Computed values

Formula; System; Functional; Remark; ε(+2/0) − E_VBM, a-InGaZnO4 [eV]
substitutional magnesium (Mg_Ga) with additional hydrogen near the a-SiO2/a-InGaZnO4 heterointerface; d_int = 2.7 Å (in a-InGaZnO4, from interface #1); HSE06; "one site in one model; the glass itself may hold the carrier; involves a charge at which the stack's own anions bond to each other; this method missed its lab check"; 0.79